First-principles data

formula; space group; system; theory; remark; result
MnP-type palladium monosilicide; Pnma; Ni(Pd) defect, 1 in 16; r2SCAN; -; density of states within about 0.4 eV of the Fermi level 0.267 states/eV per atom
orthorhombic GeSi8C; Imm2; neutral V(Si) defect (site 2 of 8), 50-atom cell; PBEsol; -; density of states within about 0.4 eV of the Fermi level 0.085 states/eV per atom
rock-salt scandium monosulfide; Fm-3m; B(S) defect, 12.5% B; OFR2; -; density of states within about 0.4 eV of the Fermi level 0.387 states/eV per atom
tetragonal Pd8Zn2Se; P4/mmm; -; BEEF-vdW; -; density of states within about 0.4 eV of the Fermi level 0.661 states/eV per atom
tetragonal Ca2Pt7CuP3; I-4m2; -; SOGGA; -; density of states within about 0.4 eV of the Fermi level 0.451 states/eV per atom
orthorhombic Ni2CoCu5Al8; Amm2; -; BEEF-vdW; -; density of states within about 0.4 eV of the Fermi level 0.247 states/eV per atom
CsCl-type rhodium aluminide; -; Ru(Al) defect, 6.25% Ru; r2SCAN+SOC; -; "density of states within about 0.4 eV of the Fermi level 0.368 states/eV per atom; largest orbital moment on one atom, in size 0.094 μB"
triclinic Ca3Ni3Ga8; P-1; Si(Ga) defect (7-fold site), 1 in 16; r2SCAN+rVV10; -; density of states within about 0.4 eV of the Fermi level 0.333 states/eV per atom
rhombohedral Ti5C3P2; R-3m; Si(C) defect (site 1 of 2), 1 in 12; r2SCAN+D3(BJ)-ATM; -; density of states within about 0.4 eV of the Fermi level 0.386 states/eV per atom
tetragonal SrAg2AuGa4; I4/mmm; -; r2SCAN; -; density of states within about 0.4 eV of the Fermi level 0.366 states/eV per atom
orthorhombic MgSc3Au2; Pmc21; -; mBEEF; -; density of states within about 0.4 eV of the Fermi level 0.653 states/eV per atom
orthorhombic ScZr2As; Cmcm; Sb(As) defect, 1 in 6; HSE06; -; density of states within about 0.4 eV of the Fermi level 0.618 states/eV per atom
hexagonal Pt2B; P63/mmc; S(B) defect, 1 in 8; r2SCAN+SOC; -; density of states within about 0.4 eV of the Fermi level 0.428 states/eV per atom
trigonal ZrIrAs; P31m; Ge(As) defect (next to 3 Ir and 6 Zr), 1 in 9; MS-B86bl; doubtful: the average over energy may be far from the value at the Fermi level itself, and can even change the other way; density of states within about 0.4 eV of the Fermi level 0.588 states/eV per atom
tetragonal YB2C2; I4/mcm; -; BEEF-vdW; -; density of states within about 0.4 eV of the Fermi level 0.179 states/eV per atom
orthorhombic MnFe6CoB4; Cmm2; neutral C(i) defect, 36-atom cell; r2SCAN+rVV10; -; "density of states within about 0.4 eV of the Fermi level 0.469 states/eV per atom; spin polarisation near the Fermi level -34.52 %; net spin moment of the cell 52.25 μB; largest spin moment on one atom 2.798 μB"
triclinic Sn2Si5; P1; -; r2SCAN+SOC; -; density of states within about 0.4 eV of the Fermi level 0.080 states/eV per atom
tetragonal Mg2Rh9Zn; P4/mmm; Cu(Rh) defect (site 1 of 4), 1 in 36; PBEsol; -; density of states within about 0.4 eV of the Fermi level 1.102 states/eV per atom
monoclinic Si8CGe7; Cm; -; HSE12s; -; density of states within about 0.4 eV of the Fermi level 0.031 states/eV per atom
tetragonal HfZrIr2Sb2; P-42m; -; LAK; -; density of states within about 0.4 eV of the Fermi level 0.178 states/eV per atom
cubic PdNi7; Fm-3m; neutral Pd(Ni) defect (next to 12 Ni), 32-atom cell; r2SCAN; -; "density of states within about 0.4 eV of the Fermi level 1.165 states/eV per atom; spin polarisation near the Fermi level -75.05 %; net spin moment of the cell 22.86 μB; largest spin moment on one atom 0.851 μB"
rhombohedral Nb3Mo3CoAl; R3; neutral V(Nb) defect, 32-atom cell; r2SCAN; -; "density of states within about 0.4 eV of the Fermi level 0.842 states/eV per atom; spin polarisation near the Fermi level 7.62 %; net spin moment of the cell 8.435 μB; largest spin moment on one atom 1.685 μB"
Cu5Al; P3m1; Zn substituting for Al (site 1 of 2), 25% Zn; HSE06; -; density of states within about 0.4 eV of the Fermi level 0.219 states/eV per atom
cubic Y4Ir7Ge6; Im-3m; neutral Ge(Ir) defect (4-fold site), 34-atom cell; AM05; -; density of states within about 0.4 eV of the Fermi level 0.280 states/eV per atom